cubic NH4BPO4F (P213, No. 198), (110)-oriented surface, 2 H (out of 3 H) termination above half a layer of N2O2, H, H (out of 3 H) and H, from the bulk band edges by r²SCAN → CBM depth below vacuum 0.9 eV
D8m Mo5Si3, single platinum impurity atom by r²SCAN (remark: it replaces Si; with a chemical potential of -0.75 eV for the replaced atom) → solution energy referenced to the solute's elemental chemical potential 0.01 eV
cubic Laves phase Co2Y (Fd-3m, No. 227), (100)-oriented surface, 2 Co termination above Y by r²SCAN → work function φ 3.6 eV
Bi12TiO20 (I23), O vacancy, site 8c at 0.4 0.4 0.4, in the growth that favours it most by r²SCAN with HSE06 band edges (remark: further charges may be stable) → defect formation energy at mid-gap 0.25 eV
orthorhombic LaTa3O9 (lanthanum tantalum oxide) (Pnma, No. 62), V_O, Wyckoff 8d, x = 0.03, y = 0.03, z = 0.16 by HSE → (+2/0) transition level above the valence band 3.70 eV, (+2/0) transition level below the conduction band 0.59 eV
blue gold (In2Au), (111)-oriented surface, In termination above Au by r²SCAN → work function φ 4.1 eV
monoclinic Tb5S7 (terbium sulfide) (C2/m, No. 12), (101)-oriented surface, S termination above S, S and Tb by r²SCAN → γ_surf 0.7 J/m²
monoclinic InN3O9 (Cc, No. 9), V_O by DD-RSH-CAM (remark: further charges may be stable) → (+1/0) donor level above the valence band 3.20 eV, (+1/0) donor level below the conduction band 5.91 eV
Co4SnSb12 (Im-3), (211) surface, ending in half a plane of Sb over Co2SnSb2 by r²SCAN → work function φ 4.3 eV
Ag2GeS3 (Cmc21), interstitial Ge, in the growth that favours it most by r²SCAN with HSE06 band edges (remark: further charges may be stable) → defect formation energy at mid-gap 1.84 eV
double perovskite MoNiBa2O6 (Fm-3m, No. 225), oxygen interstitial migration, path: the easiest that leads in all three directions by r²SCAN+U on a learned potential's paths → migration energy for three-dimensional diffusion 1.11 eV
YCoGe2 (Cmcm), (001) surface, ending in YCoGe2 over YCoGe2 by r²SCAN → γ_surf 1.2 J/m²
monoclinic Pb3GeO5 (P21, No. 4), Cl_O, 2a site (0.12, 0.69, 0.89), most favorable growth conditions for the defect by r²SCAN with HSE06 band edges → defect formation energy at mid-gap 0.91 eV
tetragonal ZnCN2 (I-42d, No. 122), In_Zn by r²SCAN with HSE06 band edges → (+1/−1) transition level above the valence band 2.95 eV, (+1/−1) transition level below the conduction band 1.95 eV
GaAl3N4 (Cm), N vacancy, site 2a at 0.44 0 0.76 by r²SCAN with HSE06 band edges → ZPL energy for hole capture by the 0 charge state 3.86 eV, relaxation energy for hole capture in charge state 0 0.80 eV, mean phonon energy ħω for hole capture at q = 0 58 meV, lower bound on the Huang–Rhys factor S for hole capture in charge state 0 13.8, classical activation energy for non-radiative capture of a hole by the defect with charge 0 2.92 eV, free-to-bound emission peak (radiative hole capture, initial q = 0) 3.06 eV
orthorhombic Gd2IrO6 (gadolinium iridium oxide) (P212121, No. 19), (010)-oriented surface, Gd termination above O, from the bulk band edges by r²SCAN → VBM depth below vacuum 4.4 eV